Calculated properties

Formula & Symmetry & Method & Remark & EO coefficient r32 [pm/V] & EO coefficient r12 [pm/V] & EO coefficient r52 [pm/V] & EO coefficient r22 [pm/V] & EO coefficient r43 [pm/V] & EO coefficient r41 [pm/V] \\
\hline
TeOF2 & P21 & r²SCAN & signs depend on the cell's orientation & 12.3 & 6.12 & -3.77 & 2.39 & 2.09 & -1.16 \\